Calculated properties

gas-phase EI fragmentation pathway AlFCl2 + e⁻ → AlCl2 + F⁺ + 2e⁻ by CCSD(T)//ωB97X-D3(BJ) (remark: not checked against measurements) -> E_th (thermochemical, 0 K) 23.99 eV
decomposition of surface-bound SiHCl3 to surface-bound SiHCl2 and chlorine adatom on Mo(321) by r2SCAN+rVV10//rev-vdW-DF2 (remark: not checked against measurements) -> ΔE_rxn (species adsorbed separately) -3.91 eV
β-Si3N4(10-10) (NH2: 4.5 nm⁻², NH: 4.5 nm⁻²), etch step (*N)3Si(NH2) + H2O(g) → (*N)3Si(OH) + NH3(g) (H2O replacing NH2), 1.32 nm² slab model by rev-vdW-DF2//r2SCAN+rVV10 (remark: not checked against measurements) -> adsorption energy of the pre-reaction complex (negative if exothermic) -0.56 eV, E(separated products) − E(separated reactants) -0.61 eV, net energy change from separated reactants to separated products at the best site located -0.74 eV, adsorbed product complex energy with respect to the isolated reactants -1.01 eV, E_des of the gaseous product 0.40 eV
m-HfO2(-111), clean surface, reaction Hf(hfac)3* + Hhfac(g) → Hf(hfac)4* + H* (on O) at a top Hf atom (originally bonded to 6 O), A = 1.31 nm² per surface cell by rev-vdW-DF2//r2SCAN+rVV10 (remark: not checked against measurements; a state may be metastable; crowded by its periodic images) -> energy of reaction for ligand uptake -0.78 eV
Ta(NMe2)5 adsorbed on Ir(111), with a quarter layer of O in fcc hollows (2×2), molecularly adsorbed at 0.98 per nm² by r2SCAN+rVV10 (remark: not checked against measurements; at best metastable, as a reacted form is lower in r2SCAN+rVV10) -> adsorption energy, defined as E(adsorbate/surface) − E(surface) − E(free adsorbate) -2.19 eV
tetragonal (P42/nmc) ZrO2 with Ce on 6.25% of the cation sites, clamped to the polar phase's (001) plane at 0% biaxial strain, in its own lowest orientation, one quasi-random Zr30Ce2O64 cell by r2SCAN+rVV10 -> effective coordination number around Ce 7.4, average bond length of Ce 2.294 Å, effective coordination number around Zr 6.4, average bond length of Zr 2.151 Å, effective coordination number around O 3.2, average bond length of O 2.158 Å
electron-induced cleavage of a free CH3CHF2 molecule into neutral CHF2, the CH3⁺ fragment ion and 2 outgoing electrons, parent molecule: 1,1-difluoroethane by PBE0-D3(BJ)//ωB97X-D3(BJ) -> E_th (thermochemical, 0 K) 13.97 eV
near-surface C out-diffusion in Rh(111), 1.8 C/nm², most stable site at 2.15–4.3 Å depth → most stable site at depth ≤ 2.15 Å by BEEF-vdW on rescaled rev-vdW-DF2 geometries -> overall activation barrier E_a (not ZPE-corrected) 1.96 eV